1. AlCuPd2 (P4/mmm, No. 123): r²SCAN mean atomic volume 13.6 Å3/atom
2. SiTi5 (R32, No. 155), external pressure of 7.5 GPa: rSCAN average DOS within approximately ±0.2 eV of the Fermi level 0.788 states/eV per atom
3. alpha-Li3Sb: GGA-PBEsol static dielectric constant 12.3
4. Bi2Hg3KRb2 (R-3m, No. 166): r²SCAN average DOS within approximately ±0.2 eV of the Fermi level 0.698 states/eV per atom
5. Cd5Mg2S5Se2 (R3m, No. 160): BEEF-vdW (remark: doubtful: it includes the strain energy of another functional's geometry) formation energy -0.77 eV/atom
6. CoRhW2 (P1, No. 1), ordering with P1 symmetry, 50% of pairs unlike: GGA-PBEsol mean atomic volume 13.6 Å3/atom
7. CrTl (Fd-3m, No. 227): mBEEF mean atomic volume 21.3 Å3/atom
8. La2Mo4O15 (P2_1/c, No. 14), biaxial ε∥ = +0.5%, (001) plane: GGA-PBEsol wavenumber of the lowest-lying optical phonon at the Brillouin zone centre (negative if imaginary) 37.85 cm-1
9. Br2Li4O (I4/mmm, No. 139), biaxial ε∥ = +2%, (110) plane: GGA-PBEsol mean atomic volume 15.1 Å3/atom
10. CGe5Si10 (P3m1, No. 156), biaxial ε∥ = +1%, (0001) plane: r²SCAN calculated energy gap 0.00 eV
11. ScIn2Al2Sb5 (R3m): PET-OMAD-S (machine-learned potential) wavenumber of the lowest-lying optical phonon at the Brillouin zone centre (negative if imaginary) 11.36 cm-1
12. perovskite CaH3Rb, biaxial ε∥ = +1.6%, (001) plane: GGA-PBEsol (remark: doubtful) effective mass of electrons 0.49 m_0